Calculated properties

formula & symmetry & system & functional & remark & E_form [eV] \\
\hline
orthorhombic Ga2Na2GeS6 & Fdd2 & neutral Ga vacancy, 44-atom supercell, referenced to the pure elements & GGA-PBEsol & - & 3.90 \\
monoclinic InSc6YN8 & C2/m & neutral N vacancy (next to 5 Sc and 1 Y), 32-atom supercell, referenced to the pure elements & r²SCAN+SOC & doubtful: it includes the strain energy of another functional's geometry & 4.09 \\